{"formula": "CuInSnSe4", "sg": "I-4, No. 82", "xc": "first-order quasi-harmonic phonons in HSE06 (with r2SCAN's k-mesh correction)", "volume at 300 K with vibrations by HSE06 [Å³ per atom]": 27.71, "share of the positive part of the expansion at 300 K that modes with a negative Grüneisen parameter cancel, by HSE06 [%]": 2}
{"formula": "CaSnF4", "sg": "P4/nmm", "xc": "HSE06", "calculated band gap [eV]": 4.47}
{"formula": "TaAs2", "sg": "C2/m", "xc": "r2SCAN", "bulk modulus [GPa]": 144}
{"formula": "Be2C", "sg": "Fm-3m", "xc": "HSE06", "calculated least direct gap [eV]": 5.14}
{"formula": "Hf2TiO6", "sg": "P4_2/mnm, No. 136", "xc": "r2SCAN", "formation energy [eV/atom]": -3.62}
{"formula": "Ag2In2TeS3", "sg": "C2, No. 5", "xc": "HSE06", "calculated least direct gap [eV]": 1.30}
{"formula": "HfZrN2", "sg": "R-3m, No. 166", "xc": "the Boltzmann equation for a metal (on r2SCAN's electron-phonon coupling, with PBEsol's spin-orbit correction)", "mean free path of electrons at 300 K in r2SCAN, with any correction for spin-orbit coupling [nm]": 4.3, "phonon-limited resistivity at 300 K [μΩ cm]": 19.34, "resistivity at 300 K of a square wire 8 nm wide in r2SCAN, with any correction for spin-orbit coupling [μΩ cm]": 27.3, "Drude lifetime of the electrons at 300 K in r2SCAN, with any correction for spin-orbit coupling [fs]": 4.2, "ratio of the highest to the lowest resistivity by direction in r2SCAN, with any correction for spin-orbit coupling": 1.23, "phonon-limited resistivity at 300 K along the best direction in r2SCAN, with any correction for spin-orbit coupling [μΩ cm]": 18.14}
{"formula": "Sc3VO6", "sg": "R-3, No. 148", "xc": "r2SCAN+U", "calculated Kane energy of the transition across the least direct gap [eV]": 0.00, "calculated height of the onset of absorption above the band gap [eV]": 0.21, "birefringence at 589 nm": 0.006, "refractive index at 589 nm": 2.20}
{"formula": "BaPb(BO3)2", "sg": "R-3", "case": "(10-14) surface", "xc": "r2SCAN", "surface energy [J/m2]": 0.61}
{"formula": "LiSn4Se5", "sg": "I4/m, No. 87", "xc": "G0W0 from r2SCAN", "lifetime of electrons at 2 eV by G0W0 [fs]": 12.4, "inelastic mean free path of electrons at 2 eV by G0W0 [nm]": 6.3, "inelastic mean free path of electrons at 5 eV by G0W0 [nm]": 1.31, "lifetime of holes at 2 eV by G0W0 [fs]": 6.8, "inelastic mean free path of holes at 2 eV by G0W0 [nm]": 2.7}
{"formula": "Th5Rh2", "sg": "C2/c, No. 15", "xc": "r2SCAN, for the best-conducting or the mean polarisation", "energy of the lowest plasmon for the best-conducting or the mean polarisation [eV]": 12.72}
{"formula": "Sc3ZnO(111) surface", "sg": "Pm-3m, No. 221", "xc": "r2SCAN", "surface energy [J/m2]": 1.56}
{"formula": "Hf2Ta2Al3(10-10) surface", "sg": "P6/mmm, No. 191", "xc": "r2SCAN", "surface energy [J/m2]": 2.24}
{"formula": "NaCl-type barium oxide", "xc": "r2SCAN+rVV10", "formation energy [eV/atom]": -2.83, "experiment": "formation enthalpy -553.5 kJ/mol"}
{"formula": "BaGd2NiO5", "sg": "Immm", "xc": "r2SCAN+U", "remark": "without scattering by spins", "lattice thermal conductivity along a at 300 K by the Boltzmann equation in r2SCAN+U [W/(m K)]": 3.76, "lattice thermal conductivity along b at 300 K by the Boltzmann equation in r2SCAN+U [W/(m K)]": 2.87, "lattice thermal conductivity along c at 300 K by the Boltzmann equation in r2SCAN+U [W/(m K)]": 2.30, "lattice thermal conductivity in its best direction at 300 K by the Boltzmann equation in r2SCAN+U [W/(m K)]": 3.76, "mean lattice thermal conductivity with one isotope of each element at 300 K by the Boltzmann equation in r2SCAN+U [W/(m K)]": 2.98}
{"formula": "HfSe3", "sg": "P21/m", "xc": "optB86b-vdW", "volume [Å³/atom]": 23.4}